Simulation summary

1. Pd4Ag3, slab cut parallel to the (101) plane, thickness ≈ 8 Å, indexed as {771} in the underlying cubic cell, Au substituted for the outermost Ag: DFT (PBEsol) density of states within about 0.2 eV of the Fermi energy 0.986 states/eV per atom
2. MgCoZn12 (C2/m), (110)-oriented surface, t_film = 11.7 Å: BEEF-vdW E_vac − E_F 4.49 eV
3. VPd11 (Cmmm), (010) surface, 17.4 Å film: DFT (r2SCAN) E_vac − E_F 4.94 eV
4. Ba3Zn2Ge4 (C2/m), (110)-oriented surface, t_film = 8.2 Å: DFT (r2SCAN) E_vac − E_F 2.93 eV
5. beryllium selenide (BeSe) (P4/nmm), v(Be)[0], 64 atoms/cell: M06-SX (remark: doubtful) total spin moment per cell 2 Bohr magnetons
6. Ni3Fe (P4/nmm), (100) surface, 6.1 Å film: DFT (PBEsol) E_vac − E_F 4.53 eV
7. Mo3VTe8 (P-6m2), Va(Mo)[0] (site 1 of 2), 36 atoms/cell: r²SCAN+rVV10 (remark: doubtful: the moment doesn't fit the electron count, so bands are partly filled on this k-mesh) total spin moment per cell 4 Bohr magnetons, largest single-site spin moment (m_max) 1.240 Bohr magnetons
8. SrHOBr (P6_3mc), (11-20)-oriented surface, t_film = 8.3 Å: DFT (PBEsol) surface energy 0.42 J/m²
9. Ga3Al3PSb5 (Pmm2), Sn(Sb) (site 4 of 5), substitution level 1/10: DFT (LDA) (remark: doubtful: it includes the strain energy of another functional's geometry) energy of substitution 0.73 eV
10. H2V2O5 (C2/m): MACE-MPA-0 (machine-learned potential) volume per atom 10.1 Å^3/atom
11. CsKS (P4/nmm): hybrid DFT (HSE06) calculated minimum direct energy gap 3.263 eV
12. Cu2HfS2Se (C2/m): vdW-DF3-opt2 hole eff. mass (directional harmonic avg.) 0.500 m_0